Calculated properties

| Crystal | Space group | Case | Method | Remark | Density of states within about 0.4 eV of the Fermi energy [states/eV per atom] |
|---|---|---|---|---|---|
| Co2AlSi2 | P-3m1 | Zn substituting for Al, 1 in 9 | DFT-HSE06 | - | 0.256 |
| Y$_{8}$PtP$_{3}$Te$_{4}$ | R-3m | - | LAK | - | 0.499 |
| Rh3NiZn4 | P4/mmm | Ir substituting for Rh (8-fold site), 1 in 12 | DFT-r2SCAN | doubtful | 0.549 |
| CuAl2-type Ta$_{2}$Ni | I4/mcm | substitutional germanium impurity at the nickel site, 1 out of 8 | DFT-PBEsol | - | 0.871 |